We ran r2SCAN+rVV10 on the band of the C-H stretch of CH3 bonded to N (the higher in wavenumber of 2 such; 4 modes per cell) at the reacting site after the step O-SiMe3* + Sn(NMe2)4 → O-Sn(NMe2)3* + SiMe3(NMe2) (earlier: SiMe3(NMe2) binds at O-H and loses NMe2 as HNMe2) on hydroxylated α-cristobalite SiO₂(101) (single silanols, 4.9 OH/nm²) (1.6 nm² cell) (remark: not checked against measurements; the product may have lower forms) and found that its per-cell infrared absorption intensity for light polarized normal to the surface is 15 km/mol.